Compound; Symmetry; Method; Result
BaCaSc4Au6Ge6; P3; a learned potential, on a structure that the potential relaxed and DFT didn't; "volume by a learned potential, on a structure that it relaxed and DFT didn't 20.05 Å³ per atom; formation energy by a learned potential, on a structure that it relaxed and DFT didn't -0.658 eV per atom; energy above rivals by a learned potential, on a structure that it relaxed and DFT didn't 81 meV per atom"
tetragonal Al1 Au2 Ni1; No. 99; r2SCAN meta-GGA; volume 15 Å³ per atom